Computed values

V₂CrSi₆ (space group No. 21) / r²SCAN / formation energy -0.38 eV per atom
Sc₂GaGe (space group No. 11) / r²SCAN / reflectance (450 nm) 44 % / reflectance (550 nm) 46 % / reflectance (633 nm) 40 % / reflectance (650 nm) 39 %